Formula & Space group & Case & Theory & Remark & Result \\
\hline
Ge(100)-(2×1), with one H on each dimer atom & - & etch step (*Ge)2(*GeH)GeF + HCl(g) → (*Ge)2GeClF + *GeH2 (HCl breaking the Ge-Ge dimer bond), 1.28 nm² cell & transition-state theory on r2SCAN+rVV10 & this method missed its lab check on barriers & log₁₀[r(1 Torr, 25 °C)/s⁻¹] for reaction from the gas phase (r per free site) -13.7; log₁₀[r(1 Torr, 250 °C)/s⁻¹] for reaction from the gas phase (r per free site) -6.4; log₁₀[r(1 Torr, 600 °C)/s⁻¹] for reaction from the gas phase (r per free site) -2.3; base-10 logarithm of the first-order rate constant in s⁻¹ for reaction of the adsorbed reactant at 25 °C -9.9; base-10 logarithm of the first-order rate constant in s⁻¹ for reaction of the adsorbed reactant at 250 °C -0.2; base-10 logarithm of the first-order rate constant in s⁻¹ for reaction of the adsorbed reactant at 600 °C 4.9 \\
gas-phase reaction SiCl(NH2)3 → Si(NH2)3 + Cl & - & - & PBE0-D3(BJ) & - & bond dissociation enthalpy at 298 K 487.2 kJ/mol; ΔS(298 K, 1 bar) for the reaction 143 J/(mol K) \\
Zn$_{22}$Zr & Fd$\bar{3}$m, #227 & - & rev-vdW-DF2 & - & maximum phonon frequency without non-analytical term correction (NAC) 270 cm-1; E$_{ZPE}$ 0.022 eV per atom; phonon entropy at 298 K per mole of formula units 976.2 J/(mol K) \\
clean ruthenium (0001) surface & - & inhibitor layer of pyridine (bound by pyridine → pyridine*), 1.57 nm² cell & optB88-vdW//r2SCAN+rVV10 & r2SCAN+rVV10 missed its lab check on layers' densities and losses & reaction energy per molecule for raising the grafting density from 0 to 0.6 nm⁻² -2.21 eV; reaction energy per molecule for raising the grafting density from 0.6 to 1.3 nm⁻² -2.08 eV; reaction energy per molecule for raising the grafting density from 1.3 to 1.9 nm⁻² -1.83 eV; reaction energy per molecule for raising the grafting density from 1.9 to 2.5 nm⁻² -1.74 eV; reaction energy per molecule for raising the grafting density from 2.5 to 3.2 nm⁻² 0.00 eV \\
adsorbate-free Cu(111) & - & O atom (in C5CrO5; bonded to C; one of 5 alike) of reacted Cr(CO)6 (split into C5CrO5 (on Cu) and CO (on Cu)), coverage 1.14 per nm² & r2SCAN+rVV10 & other products may be lower & O-C bond distance 1.15 Å; z − z(top heavy atom of the adsorbate-free surface) 2.9 Å \\
pair of neutral Kr and Tc atoms in vacuum & - & lowest electronic state found, spin-unrestricted & scalar-relativistic MP2 & unlike r2SCAN's & net number of unpaired spins at a separation of 1.3 Å 1 \\
gaseous Nb(vinyl)F4 & - & name: tetrafluoro(vinyl)niobium & ωB97M-V without VV10//ωB97X-D3(BJ) & not checked against measurements & orientationally averaged static electronic polarizability 10.1 Å3 \\
the gas-phase reaction Ge(NMe2)4 + HF → GeF(NMe2)3 + HNMe2 & - & - & r2SCAN-D4//PBE0-D3(BJ) & not checked against measurements; the reactants first form a complex; the barrier from the reactants' complex may be much higher & single-step enthalpy of the transition state relative to separated reactants at 298 K -14.4 kJ/mol \\
non-crystalline InGaZnO$_4$ & - & O atom (bonded to 2 In and 1 Ga; to 3 In and 1 Ga without the defect; 2.89 Å from the defect) at an O vacancy holding one H (charge -1; as H on metal; the missing O was bonded to 1 In, 2 Ga and 1 Zn; nearest metals Ga at 2.0 Å, Zn at 2.0 Å, Ga at 2.2 Å, In at 2.4 Å and Zn at 3.3 Å) & LAK on r2SCAN geometries & such values missed their lab check; a learned potential made the glass; it may ionize in a larger cell; metals trap two of the electrons, and in HSE06 such forms are almost never as stable as charge +1 & NQCC C_Q for ¹⁷O -4.73 MHz \\
gas-phase dissociative electron attachment e⁻ + chd → C6H7 (SMILES [CH]1C=CC=CC1) + H⁻ & - & parent molecule: 1,3-cyclohexadiene & CCSD(T)//ωB97X-D3(BJ) & not checked against measurements & thermodynamic energy threshold E$_{thr}$ at 0 K 2.51 eV \\
NMe3 adsorbed on bare RuO2(110) & - & coverage 0.85 per nm², intact & r2SCAN+rVV10 & the slab's magnetism is unchecked; the slab's magnetism is probably much exaggerated & deformation energy of the substrate 0.26 eV; E$_{def}$(adsorbate) 0.10 eV; interaction energy of the deformed adsorbate and surface -2.24 eV; E$_{ads}$,nl (nonlocal dispersion part of the adsorption energy) -0.49 eV \\
Lu3Pt4 & R-3 & r2SCAN structure & LAK & - & ρλ along the a axis at constant λ 25.8 ×10⁻¹⁶ Ω m²; (ρ₀λ)_c, constant mean free path 22.7 ×10⁻¹⁶ Ω m²; resistivity-mean free path product ρλ in the constant-λ approximation (from the orientationally averaged conductivity) 24.7 ×10⁻¹⁶ Ω m² \\